Computed values

Compound	Space group	Functional	Result
Cs2TaSCl5	I4mm	PET-MAD-S 1.6+D3(BJ) (machine-learned potential)	formation energy -1.97 eV per atom
orthorhombic gallium aluminum nitride GaAl2N3	No. 71	r²SCAN	volume 8.6 Å³ per atom
orthorhombic Sc5SbBi4	No. 71	PBEsol	bulk modulus 66 GPa
tetragonal barium iridium arsenide BaIr2As2	No. 139	PBEsol	resistivity at 300 K 48.5 μΩ cm